First-principles data

Compound	System	Functional	Remark	r(Br-Si) [Å]	Height along the surface normal, measured from the adsorbate-free slab's topmost heavy atom [Å]
clean Rh(111) surface	Br atom (in BrSi; bonded to Si) of reacted SiBr4 (split into BrSi (on Rh) and 3 × Br (on Rh)), at a coverage of 1.01/nm²	r2SCAN+rVV10	other products may be lower	2.20	3.9